Calculated properties

Formula  System  Method  Remark  Result
[Pb(C2H4NO2)(H2O)3]⁺ = [Pb(C2H4NO2)(OH)(H2O)] + H2O + H⁺ (aqueous)  ligand, in any protonation state: glycinate  PBE0-D3(BJ)/SMD//B3LYP-D4 with no outer waters and a literature proton hydration energy  the same calculation in ωB97M-V/SMD missed its lab check; the method's mean absolute error on like measurements is 4.1 log units  pKa at 25 °C 8.4
[LaF2(H2O)6]⁺ = [LaF2(OH)(H2O)4] + H2O + H⁺ (aqueous)  -  ωB97M-V/SMD//B3LYP-D4 with 12 explicit outer waters  this method missed its lab check; the method's mean absolute error on like measurements is 1.6 log units  pKa at 25 °C 12.3; standard Gibbs energy of reaction at 25 °C 70.1 kJ/mol
the aqueous equilibrium [Cr(C6H6O7)(H2O)4]⁺ ⇌ [Cr(C6H5O7)(H2O)3] + H2O + H⁺  ligand, in any protonation state: citrate  ωB97M-V/SMD//B3LYP-D4 with no outer waters and a literature proton hydration energy  this method missed its lab check; the method's mean absolute error on like measurements is 4.1 log units  pKa at 25 °C -6.0; standard Gibbs energy of reaction at 25 °C -34.2 kJ/mol
acid dissociation [Pb(CH2N5)(H2O)4]⁺ ⇌ [Pb(CH2N5)(OH)(H2O)3] + H⁺ in water  ligand, in any protonation state: 5-aminotetrazolate  r2SCAN-D4/SMD//B3LYP-D4 with 12 explicit outer waters  the same calculation in ωB97M-V/SMD missed its lab check; the method's mean absolute error on like measurements is 2.6 log units  pKa at 25 °C 5.2
acid dissociation [Co(C6H6O7)(H2O)3]⁺ ⇌ [Co(C6H5O7)(H2O)3] + H⁺ in water  ligand, in any protonation state: citrate  PBE0-D3(BJ)/SMD//B3LYP-D4 with 12 explicit outer waters  the same calculation in ωB97M-V/SMD missed its lab check; the method's mean absolute error on like measurements is 2.2 log units; a species may have a lower form  pKa at 25 °C -1.2
acid dissociation [Pd(HSO4)(H2O)3]⁺ ⇌ [Pd(SO4)(H2O)3] + H⁺ in water  ligand, in any protonation state: sulfate  r2SCAN-D4/SMD//B3LYP-D4 with 12 explicit outer waters  the same calculation in ωB97M-V/SMD missed its lab check; the method's mean absolute error on like measurements is 2.6 log units; a species often fell apart among outer waters  pKa at 25 °C -6.7
acid dissociation [Pd(C5H7O2)(H2O)2]⁺ ⇌ [Pd(C5H7O2)(OH)(H2O)] + H⁺ in water  ligand, in any protonation state: acetylacetonate  DLPNO-CCSD(T)/CBS//B3LYP-D4 plus ωB97M-V/SMD solvation with no outer waters and a literature proton hydration energy  the same calculation in ωB97M-V/SMD missed its lab check; the method's mean absolute error on like measurements is 4.4 log units; a structure keeps a stray imaginary mode  pKa at 25 °C 4.9
acid dissociation [Y(C3H2O4)(H2O)5]⁺ ⇌ [Y(C3H2O4)(OH)(H2O)4] + H⁺ in water  ligand, in any protonation state: malonate  PBE0-D3(BJ)/SMD//B3LYP-D4 with 12 explicit outer waters  the same calculation in ωB97M-V/SMD missed its lab check; the method's mean absolute error on like measurements is 2.2 log units  pKa at 25 °C 8.0